Calculated properties

formula & system & method & remark & result \\
\hline
Cl-terminated α-cristobalite SiO$_{2}$(101) (4.9 Cl/nm²) & bis(ethylbenzene)molybdenum adsorbed, cell footprint 1.63 nm² & r2SCAN+rVV10 & - & shortest adsorbate–surface H–Cl distance (H of the adsorbate, Cl of the surface) 2.79 Å; net charge of the adsorbed molecule by Bader charge analysis 0.02 e \\
bare Cu(111) & reaction Al(iBu)3 → C12H26Al* + H* (by C-H scission; Al(iBu)3 = triisobutylaluminium) at a full inhibitor layer of aniline (bound by aniline → C6H6N* + ½ H2; 5.4 per nm²), 1.48 nm² cell & rev-vdW-DF2//r2SCAN+rVV10 & not checked against measurements; a surface atom is drawn up, over an unknown barrier; an unconfirmed saddle & transition-state energy relative to the separated reactants 1.49 eV; activation energy from the adsorbed state 2.12 eV; change in transition-state energy on inhibition, inhibited minus uninhibited, most favourable site on each surface 1.95 eV \\
W(110) with a (2×1) array of threefold-coordinated O adatoms at a coverage of 0.5 ML & reaction MoO2Cl2 → MoO2Cl* + Cl*, 1.13 nm² surface unit cell, gas-phase pressure of 10 Pa & transition-state theory on optB88-vdW//r2SCAN+rVV10 & r2SCAN+rVV10 missed its lab check on sticking probabilities; a lower path may exist; a structure isn't fully relaxed; other bonds change too & log10 of the reverse rate constant in s⁻¹ at 250 °C 7.3 \\
rutile SnO$_{2}$(110) with 4.7 nm⁻² terminal OH and 4.7 nm⁻² bridging OH & reaction O-[C3H9Si]* + MoCl5 → O-MoCl4* + [C3H9Si]Cl at a full inhibitor layer of (dimethylamino)trimethylsilane (bound by SiMe3(NMe2) + H* → SiC3H9* + C2H7N; 2.3 per nm²), 1.29 nm² surface unit cell, gas-phase pressure of 10 Pa & transition-state theory on rev-vdW-DF2//r2SCAN+rVV10 & not checked against measurements; from a constrained structure, not a true saddle; sensitive to the slab's thickness; with estimated vibrations & log10 of the surface reaction rate constant relative to the adsorbed state, k in s⁻¹, T = 400 °C -12.2 \\
a-HfO$_{2}$ with an OH site density of 6.7 sites/nm² & reaction O-H* + B2H6 → O-B2H5* + H2, 1.19 nm² surface unit cell, gas-phase pressure of 10 Pa & transition-state theory on optB88-vdW//r2SCAN+rVV10 & r2SCAN+rVV10 missed its lab check on sticking probabilities; a lower path may exist; one patch of a glass that a learned potential made; other bonds change too & log10 of net reaction events per site per second at 150 °C, disregarding competing reactions -1.8; log10 of net reaction events per site per second at 250 °C, disregarding competing reactions -1.4; log10 of net reaction events per site per second at 350 °C, disregarding competing reactions -1.2; log10 of net reaction events per site per second at 450 °C, disregarding competing reactions -1.0 \\
bare Ru(0001) & reaction HfCp2Me2 → C12H15Hf* + H* (by C-H scission; HfCp2Me2 = bis(cyclopentadienyl)dimethylhafnium) at a full inhibitor layer of bis(dimethylamino)dimethylsilane (bound by SiMe2(NMe2)2 → SiC6H17N2* + ½ H2; 1.9 per nm²), less one molecule per cell,, 1.57 nm² cell, gas at 10 Pa & transition-state theory on rev-vdW-DF2//r2SCAN+rVV10 & not checked against measurements; with estimated vibrations & E$_{a}$(from adsorbed state, 250 °C) in the Arrhenius rate law 0.54 eV; log10 of the surface reaction rate constant relative to the adsorbed state, k in s⁻¹, T = 250 °C 7.9; log10 of the reverse rate constant in s⁻¹ at 250 °C 4.7; log10 of the probability of reaction per gas-surface collision at 250 °C 0.0 \\
Mo(110) with a (2×1) array of threefold-coordinated O adatoms at a coverage of 0.5 ML & reaction HfCl4 → HfCl3* + Cl* at a full inhibitor layer of (dimethylamino)trimethylsilane (bound by SiMe3(NMe2) → SiC3H9* + C2H6N*; 1.1 per nm²), less one molecule per cell,, cell footprint 1.82 nm² & r2SCAN+rVV10 & not checked against measurements & reaction energy before product desorption, relative to the separated reactants -2.87 eV \\
TiN(100) (clean surface) & reaction [C9H15N2]* + Ru(tmm)(CO)3 → [C9H15N2]Ru(tmm)(CO)2* + CO (Ru(tmm)(CO)3 = tricarbonyl(trimethylenemethane)ruthenium) at a full inhibitor layer of 1,3-diisopropylimidazol-2-ylidene (bound by IiPr → C9H15N2* + ½ H2; 1.7 per nm²), less one molecule per cell,, cell footprint 1.78 nm² & r2SCAN+rVV10 & not checked against measurements; a lower path may exist; from a constrained structure, not a true saddle; other bonds change too; the true top may be higher & transition-state energy relative to the separated reactants 1.50 eV; activation energy from the adsorbed state 2.93 eV \\
MoOF$_{4}$-reacted amorphous WO$_{3}$ (4.1 OH/nm², tungsten native-oxide model), i.e. after O-H* + MoOF$_{4}$ → O-MoOF$_{3}$* + HF & reaction MoOF3* + H2 → MoHOF2* + HF, cell footprint 1.46 nm² & ωB97M-V//r2SCAN+rVV10 & not checked against measurements; one patch of a glass that a learned potential made; the precursor's own reaction is doubtful & activation energy from the adsorbed state 1.60 eV; transition-state energy relative to the separated reactants 1.58 eV; reaction energy before product desorption, relative to the separated reactants 1.07 eV; E(separated products) − E(separated reactants) 1.40 eV; overall energy change from isolated reactants to isolated products (with annealing of the surface) 1.01 eV; by-product desorption energy 0.33 eV \\
bare Ru(0001) surface relative to amorphous SiO$_{2}$ with 4.1 OH nm⁻² & initial uptake of bis(cyclopentadienyl)nickel with no inhibitor, at 10 Pa precursor & transition-state theory on r2SCAN+rVV10 (no better than guessing on published processes) & this method missed its lab check on sticking probabilities; first steps on ideal surfaces, not a film's selectivity; one patch of a glass that a learned potential made; the slab has a lower form; this approach missed its lab check on selectivity; uptake on Ru(0001) may be too high & lg of the substrate-to-substrate uptake rate ratio, Ru(0001) divided by SiO$_{2}$, T = 150 °C 6.2; lg of the substrate-to-substrate uptake rate ratio, Ru(0001) divided by SiO$_{2}$, T = 250 °C 5.8; lg of the substrate-to-substrate uptake rate ratio, Ru(0001) divided by SiO$_{2}$, T = 350 °C 5.4 \\
hydroxylated hexagonal La2O3(0001), with 10.0 OH per nm² & reaction Ru(EtCp)2 → Ru(EtCp)* + EtCp* (Ru(EtCp)2 = bis(ethylcyclopentadienyl)ruthenium), 1.20 nm² cell & ωB97M-V//r2SCAN+rVV10 & not checked against measurements; the slab has a lower form; the surface has many forms, and lower ones may exist & ΔE, separated reactants → adsorbed products, annealed surface 1.63 eV \\
hydroxyl-covered wurtzite ZnO(0001) (bridging OH coverage 5.6 nm⁻²) & bis(ethylcyclopentadienyl)ruthenium adsorbed on a full inhibitor layer of butanethiol (bound by BuSH + OH* → C4H9S* + H2O; 5.5 per nm²), cell footprint 1.44 nm² & HSE06-D3(BJ)//r2SCAN+rVV10 & not checked against measurements; the polar slab has an unscreened field & non-dissociative adsorption energy (negative if bound) -0.49 eV \\
wurtzite-type CoO(0001) surface with a bridging OH coverage of 5.7 nm⁻² (model of the native oxide of Co) & reaction [C4H9O3P]H* + Ru(EtCp)2 → [C4H9O3P]Ru(EtCp)* + EtCpH (Ru(EtCp)2 = bis(ethylcyclopentadienyl)ruthenium) at a full inhibitor layer of butylphosphonic acid (bound by BuPO3H2 → PC4H10O3* + H*; 2.8 per nm²), 1.40 nm² surface unit cell, gas-phase pressure of 10 Pa & transition-state theory on optB88-vdW//r2SCAN+rVV10 & not checked against measurements; an unconfirmed saddle; the product can fall back, so it assumes a further step that takes 1 s; the separated products may be too high; this method nearly closes the oxide's gap; with estimated vibrations & log10 of net reaction events per site per second at 150 °C, disregarding competing reactions -10.3; log10 of net reaction events per site per second at 250 °C, disregarding competing reactions -7.6; log10 of net reaction events per site per second at 350 °C, disregarding competing reactions -5.7 \\
a-Si$_{3}$N$_{4}$ surface at coverages of 4.3 nm⁻² for F and 4.3 nm⁻² for NH & reaction Ru(PhEt)(Et-chd) → Ru(PhEt)* + Et-chd (Ru(PhEt)(Et-chd) = (1-ethyl-1,4-cyclohexadiene)(ethylbenzene)ruthenium), 1.16 nm² surface unit cell, gas-phase pressure of 10 Pa & transition-state theory on rev-vdW-DF2//r2SCAN+rVV10 & this method missed its lab check on sticking probabilities; a higher saddle may lie on the way; a lower path may exist; an approximate top, which may be no true saddle; crowded by its periodic images; its edge-sharing tetrahedra may be unusually reactive; one patch of a glass that a learned potential made; the slab has a lower form & log10 of net reaction events per site per second at 150 °C, disregarding competing reactions -15.5; log10 of net reaction events per site per second at 250 °C, disregarding competing reactions -12.7; log10 of net reaction events per site per second at 350 °C, disregarding competing reactions -10.8; log10 of net reaction events per site per second at 450 °C, disregarding competing reactions -9.3 \\
native-oxide model for ruthenium consisting of a disordered RuO$_{2}$ layer on Ru(0001) with 3.8 OH per square nanometre & HfCl4 adsorbed on a full inhibitor layer of butanethiol (bound by BuSH + OH* → C4H9S* + H2O; 3.8 per nm²), less one molecule per cell,, 1.57 nm² surface unit cell, gas-phase pressure of 10 Pa & transition-state theory on optB88-vdW//r2SCAN+rVV10 & not checked against measurements; its electronic state is in doubt; one patch of a glass that a learned potential made; the reference layer relaxed to a lower form; with estimated vibrations & log10(equilibrium coverage) of the molecularly adsorbed species at 250 °C, as a fraction of sites and with reactions neglected -0.4 \\
NiAl(110) (clean surface) & reaction Ru(dmbd)(CO)3 → Ru(dmbd)(CO)2* + CO* (Ru(dmbd)(CO)3 = tricarbonyl(2,3-dimethylbutadiene)ruthenium), 0.92 nm² surface unit cell, gas-phase pressure of 10 Pa & transition-state theory on rev-vdW-DF2//r2SCAN+rVV10 & this method missed its lab check on sticking probabilities; a higher saddle may lie on the way; the adsorbed molecule has a nearly broken bond & E$_{a}$(from adsorbed state, 250 °C) in the Arrhenius rate law 0.01 eV; log10 of the surface reaction rate constant relative to the adsorbed state, k in s⁻¹, T = 250 °C 12.4; lg(r$_{f}$ / s⁻¹) per site, reverse reaction excluded, T = 250 °C 4.1 \\
amorphous Ta2O5 with 4.7 OH per nm², carrying the product of O-H* + Ru(acac)3 → O-Ru(acac)2* + Hacac & reaction Ru(acac)2* + H2 → RuH(acac)* + Hacac, 1.27 nm² cell, gas at 10 Pa & transition-state theory on optB88-vdW//r2SCAN+rVV10 & not checked against measurements; a higher saddle may lie on the way; a structure isn't fully relaxed; an unconfirmed saddle; from a constrained structure, not a true saddle; one patch of a glass that a learned potential made; the slab has a lower form & log10 of net reaction events per site per second at 150 °C, disregarding competing reactions -8.7; log10 of net reaction events per site per second at 250 °C, disregarding competing reactions -6.0; log10 of net reaction events per site per second at 350 °C, disregarding competing reactions -4.6; log10 of net reaction events per site per second at 450 °C, disregarding competing reactions -3.6 \\
TiC(100) (clean surface) & reaction HfCp(NMe2)3 → Hf(NMe2)3* + C5H5* (HfCp(NMe2)3 = (cyclopentadienyl)tris(dimethylamido)hafnium), cell footprint 1.21 nm² & optB88-vdW//r2SCAN+rVV10 & not checked against measurements & ΔE, separated reactants → adsorbed products, annealed surface -1.07 eV \\
amorphous Al2O3 with 7.2 OH per nm² & reaction Mo(CO)6 → Mo(CO)5* + CO at a full inhibitor layer of trimethoxy(phenyl)silane (bound by SiPh(OMe)3 + H* → SiC8H11O2* + CH4O; 1.8 per nm²), 1.11 nm² cell, gas at 10 Pa & transition-state theory on optB88-vdW//r2SCAN+rVV10 & not checked against measurements; one patch of a glass that a learned potential made; the slab has a lower form; with estimated vibrations & log10 of net reaction events per site per second at 150 °C, disregarding competing reactions -13.3; log10 of net reaction events per site per second at 250 °C, disregarding competing reactions -10.7; log10 of net reaction events per site per second at 350 °C, disregarding competing reactions -8.9 \\
amorphous Si2N2O with 1.7 NH2, 3.4 OH and 3.4 NH per nm² & reaction N-H* + Hf(MeCp)2Me(OMe) → N-Hf(MeCp)2Me* + MeOH (Hf(MeCp)2Me(OMe) = methoxo(methyl)bis(methylcyclopentadienyl)hafnium), 1.18 nm² cell & r2SCAN+rVV10 & not checked against measurements; its edge-sharing tetrahedra may be unusually reactive; one patch of a glass that a learned potential made; the slab has a lower form & reaction energy before product desorption, relative to the separated reactants -0.46 eV; E(separated products) − E(separated reactants) 0.28 eV; by-product desorption energy 0.74 eV \\
bare c-TaN(100) (distorted) & reaction HfCl4 → HfCl3* + Cl* at a full inhibitor layer of acetic acid (bound by AcOH → C2H3O2* + ½ H2; 5.2 per nm²), 1.54 nm² surface unit cell, gas-phase pressure of 10 Pa & transition-state theory on rev-vdW-DF2//r2SCAN+rVV10 & not checked against measurements; its electronic state is in doubt; the ideal slab's distortion is peculiar to this cell; the product can fall back, so it assumes a further step that takes 1 s; with estimated vibrations & log10 of net reaction events per site per second at 150 °C, disregarding competing reactions -34.9; log10 of net reaction events per site per second at 250 °C, disregarding competing reactions -30.9; log10 of net reaction events per site per second at 350 °C, disregarding competing reactions -28.2 \\